DFT results

With r2SCAN, we obtain for MnCrB2 (Amm2) (lattice parameters set to WCrB2 values) (remark: without LO-TO splitting) a highest zone-center phonon of 707 cm⁻¹.

Calculations on RbIrSe2 (R-3m) with PBEsol (remark: without LO-TO splitting) yield a highest zone-center phonon of 218 cm⁻¹.

With MACE-MPA-0 (machine-learned potential), we obtain for YRu2Ge2 (I4/mmm) (lattice parameters set to CaRu2Ge2 values) (remark: without LO-TO splitting) a highest zone-center phonon of 255 cm⁻¹.

Calculations on La3AuAl3Si2 (P-62m) with PBEsol (remark: without LO-TO splitting) yield a highest zone-center phonon of 293 cm⁻¹.

With r²SCAN+rVV10, we obtain for NbWTe4 (Cm) (remark: without LO-TO splitting) a highest zone-center phonon of 257 cm⁻¹.

With r²SCAN+D3(BJ), we obtain for TiS3 (Cmcm) (-0.75% biaxial strain in the (010) plane) (remark: without LO-TO splitting) a highest zone-center phonon of 570 cm⁻¹. As measured, unstrained TiS3 (P21/m) has a highest zone-centre phonon of 562 cm⁻¹ (298 K, Ag mode, Raman).

With r2SCAN, we obtain for Ga3AlP2Sb2 (P3m1) (remark: without LO-TO splitting) a highest zone-center phonon of 419 cm⁻¹.

With MACE-MPA-0 (machine-learned potential), we obtain for NiSn2 (R-3m) (on the lattice of AuSn2) (remark: doubtful; without LO-TO splitting) a highest zone-center phonon of 82 cm⁻¹.

Calculations on RhAl6Ge2 (P-62m) with PBEsol (remark: without LO-TO splitting) yield a highest zone-center phonon of 333 cm⁻¹.

With r2SCAN, we obtain for ordered Zn0.5Mg0.5Se0.25Te0.75 (R3m) (lattice parameters set to Cd2Mg2SeTe3 values) (remark: without LO-TO splitting) a highest zone-center phonon of 255 cm⁻¹.

With PBEsol+D3, we obtain for NaSrP (F-43m) (remark: without LO-TO splitting) a highest zone-center phonon of 214 cm⁻¹.

With r2SCAN, we obtain for ordered CuGa0.5Al0.5O2 (P-6m2) (remark: without LO-TO splitting) a highest zone-center phonon of 844 cm⁻¹.

Calculations on Pb3Se2Te (Imm2) (lattice parameters set to Hg3Se2Te values) with PET-MAD-S 1.6 (machine-learned potential) (remark: without LO-TO splitting) yield a highest zone-center phonon of 165 cm⁻¹.

Calculations on L12 PtCu3 (under 3 GPa pressure) with HSE06 (remark: without LO-TO splitting) yield a highest zone-center phonon of 234 cm⁻¹.

Calculations on L10 NiFe (P4/mmm) ((110) in-plane biaxial strain of +1%) with SevenNet-l3i5 (machine-learned potential) (remark: without LO-TO splitting) yield a highest zone-center phonon of 229 cm⁻¹.

With Stillinger-Weber (force field), we obtain for ordered Hg0.25Zn0.75Te (P3m1) (remark: without LO-TO splitting) a highest zone-center phonon of 274 cm⁻¹.